Simulation summary

r²SCAN+rVV10 run on MoO2Cl2 on rutile TiO2(110) with a fluorinated surface of 5.2 terminal and 5.2 bridging F per nm², molecularly adsorbed at 0.87 per nm² (remark: not checked against measurements; depends on the slab's thickness; the surface is metastable, as it has a lower form) finished: adsorption energy (negative if bound) = -0.61 eV
PBEsol ΔSCF on r²SCAN+rVV10 geometries run on bare Mo(110), Cl atom (bonded to Mo, and to Mo of the surface; one of 2 alike) of intact adsorbed MoCl5, coverage 0.89 per nm² (remark: its lab check passed, but had no case like this; may be in another magnetic state; at best metastable, as a reacted form is lower) finished: core-level Cl 2p3/2 binding energy (from the Fermi level, calibrated to one measured line) = 198.71 eV
PW6B95-D3(BJ)//ωB97X-D3(BJ) run on the reactant complex of the gas-phase ligand exchange AlF3 + Al(CH3)2Cl → AlClF2 + Al(CH3)2F, singlet (remark: not checked against measurements) finished: enthalpy at 298 K relative to the separated reactants = -149.5 kJ/mol
ωB97M-V/SMD//B3LYP-D4 with 12 explicit outer waters plus a DLPNO-CCSD(T) correction found without them run on conversion of [MoO2(C2H3O2)(OH)(H2O)2] to [MoO2(C2H3O2)(C2H4O2)(OH)(H2O)] in water with uptake of C2H4O2 and release of H2O, ligand, in any protonation state: acetate (remark: not checked against measurements, and ωB97M-V/SMD's mean absolute error on binding constants is 1.8 log units) finished: log10 of the equilibrium constant at 25 °C = -1.0
transition-state theory on optB88-vdW//r²SCAN+rVV10 run on amorphous HfO2 with 6.7 OH per nm², reaction [C5H7O2]* + Ru(EtCp)2 → EtCp* + [C5H7O2]Ru(EtCp)* (Ru(EtCp)2 = bis(ethylcyclopentadienyl)ruthenium) at a full inhibitor layer of acetylacetone (enol) (bound by Hacac + OH* → C5H7O2* + H2O; 3.3 per nm²), 1.19 nm² cell, gas at 10 Pa (remark: not checked against measurements; crowded by its periodic images; from a constrained structure, not a true saddle; one patch of a glass that a learned potential made; with estimated vibrations) finished: log10 of the rate constant of the reaction from the adsorbed state in s⁻¹ (250 °C) = -30.0
r²SCAN ΔSCF on r²SCAN+rVV10 geometries run on bare Si(100), with buckled dimers (p(2×2)), Ti atom (in I3Ti; bonded to 3 I, and to 3 Si of the surface) of reacted TiI4 (split into I3Ti (on Si) and I (on Si)), coverage 0.85 per nm² (remark: its lab check passed, but had no case like this; its calibration, in a metal, may not carry over; other products may be lower; less sure, as electrons probably drifted into a level that the hole pulls down; less sure for a transition metal in a compound) finished: core-level Ti 2p3/2 binding energy (from the vacuum level of the adsorbate-free surface, calibrated to one measured line) = 460.15 eV
r²SCAN + harmonic transition-state theory run on Ga dangling bond with two As and one O back-bond near the Al2O3/Ga-terminated GaAs(001) interface, 0.8 Å into the GaAs from interface 1, the upper cation-terminated (001) face of GaAs against Al2O3, total charge 0, reaction: Ga-H + HF → Ga-F + H2 (remark: one path at one site in one model; the products have a lower arrangement; only H's modes are counted, with one too many at the saddle; no tunnelling; not checked against measurements) finished: kinetic isotope effect on the reverse rate, hydrogen over deuterium (at 125 °C) = 0.9, kinetic isotope effect on the reverse rate, hydrogen over deuterium (at 400 °C) = 1.1
r²SCAN + Landauer transport run on F at the Σ5 (310)[001] symmetric tilt grain boundary in bcc W, interstitial, 6.3 solute atoms per nm² (remark: this method missed its lab check on pure metals' clean boundaries; the solute changed the boundary's structure; may not be converged) finished: specific resistance added to the clean boundary's = 0.62 fΩ m², specific resistance = 1.76 fΩ m², mean electron reflection probability = 60.4 %, Landauer conductance per area = 0.3444 ×10¹⁵ S/m²
optB88-vdW on rev-vdW-DF2 geometries run on adsorbate-free Cu(100) surface, ordered monolayer of the thiol C12H23F3S (R-SH → RS* + ½ H2, R = 12,12,12-trifluorododecyl) (remark: not checked against measurements; without the metal adatoms that real thiolates bind; a small difference, which magnifies errors) finished: reaction energy per added molecule (on going from 3.16 to 3.94 per nm², negative if favourable) = -3.1 eV, reaction energy per added molecule (on going from 3.94 to 4.51 per nm², negative if favourable) = -2.4 eV
ωB97M(2)//PBE0-D3(BJ) run on gas-phase reaction GeMe3(NEtMe) → GeMe3(NHMe) + C2H4 (remark: not checked against measurements) finished: activation enthalpy at 298 K (one step) = 258.6 kJ/mol
B2GP-PLYP-D3(BJ)//ωB97X-D3(BJ) run on gaseous Rh(SiH3)(CO)4, name: tetracarbonyl(silyl)rhodium (remark: not checked against measurements) finished: vertical ionization energy = 9.25 eV, adiabatic ionization energy = 8.31 eV, adiabatic electron affinity = 0.90 eV, anion vertical detachment energy = 1.78 eV
harmonic transition-state theory on rev-vdW-DF2 run on the reaction (Cp)* → CHCHCHCHCH* on Rh(111) precovered with 4.0 CO per nm², 1.01 nm² cell (remark: this method missed its lab check on clean surfaces' barriers) finished: log10 of the forward rate constant in s⁻¹ (200 °C) = 1.5, log10 of the forward rate constant in s⁻¹ (300 °C) = 3.6, log10 of the forward rate constant in s⁻¹ (400 °C) = 5.0, log10 of the backward rate constant in s⁻¹ (300 °C) = 7.4